W₃MoSe₆Te₂, two-dimensional (2D) nanosheet, +2% in-plane uniaxial strain perpendicular to the shortest lattice vector, other dimensions fixed
functional: PET-OMAD-S (machine-learned potential)
strain energy: 4.077 meV atom⁻¹
σ_2D (uniaxial, tensile positive): 2.083 N/m

MgZr2N3I (P4/mmm)
functional: GGA-PBEsol
C33: 140.7 GPa
C44: 24.02 GPa
ν (Hill average): 0.284
longitudinal sound velocity v_l (polycrystalline): 5.670 km/s
polycrystalline transverse sound velocity: 3.116 km/s
Debye temperature derived from elastic moduli: 417.8 K